Computed values

| Crystal | Symmetry | Case | Functional | Bader charge of C (on the site nearest the fault plane) [e] | Distance from C to its nearest atom (on the site nearest the fault plane) [Å] | Bader charge of C (far from the fault) [e] | Distance from C to its nearest atom (far from the fault) [Å] |
|---|---|---|---|---|---|---|---|
| AlN | P63mc | C substituting for N at a prismatic stacking fault (PSF) on (11-20), displacement vector 1/2[1-101], charge state -1 | DFT (r2SCAN) | -3.07 | 1.859 | -3.09 | 1.887 |